{"formula": "GaN(0001)–Al₂O₃ interface structure", "case": "Ga atom (bonded to 3 N at 1.95 to 1.97 Å and 1 O at 1.96 Å; 5.3 Å from the defect's centre; 0.8 Å into the GaN from the interface at the Ga face (0001) of GaN) at a Ga vacancy (charge 0; spin moment 3 μB; 6.1 Å into the GaN from the interface at the Ga face (0001) of GaN) in a stack", "xc": "PBEsol ΔSCF on HSE06 geometries", "remark": "atoms' shifts narrowly missed their lab check; one small model of the interface; the glass has partly ordered", "initial-state part of ΔE_B(Ga 2p) w.r.t. the mean E_B of interior sites in GaN with the defect absent [eV]": 0.15, "total Ga 2p BE shift minus its initial-state part (ref. mean line inside defect-free GaN) [eV]": 0.15}
{"formula": "InGaZnO₄", "sg": "P2/m", "case": "W-F pair (W_In–F_O), cation-ordered model, In site with 6 nearest-neighbour O averaging 2.19 Å, O site with 1 Ga and 3 In nearest neighbours averaging 2.15 Å, net spin moment 1 μB for charge +3 and 2 μB for charge +2", "xc": "DFT-r2SCAN", "remark": "the pair isn't bound at some charges; such energies were too low in their lab check", "vertical electron photoionization energy of the defect in charge state +2 [eV]": 1.17, "vertical transition energy for radiative hole capture, initial charge state +2 [eV]": 0.62}
{"formula": "reaction MoOCl4(g) + 3 SiH3N(CH3)2(g) → MoSi2(s) + SiCl4(g) + 3 CH3NCH2(g) + 5 H2(g) + H2O(g)", "xc": "rev-vdW-DF2", "remark": "this method missed its lab check, putting depositions too far uphill", "electronic energy change of the reaction, ΔE [eV]": 0.28, "reaction free energy at 200 °C with each gas at 1 bar [eV]": -3.62, "reaction free energy at 300 °C with each gas at 1 bar [eV]": -4.33, "reaction free energy at 400 °C with each gas at 1 bar [eV]": -5.04}
{"formula": "Mo", "sg": "Im-3m", "case": "C-S pair (interstitial C and S on Mo's site), 108-site supercell, 3.69 Å apart, sharing no host neighbours, C beside 6 Mo", "xc": "RPBE on rescaled r²SCAN geometries", "remark": "not checked against measurements; the interaction reaches far, so further shells and periodic images may matter", "binding energy (positive for attraction) [eV]": 0.215}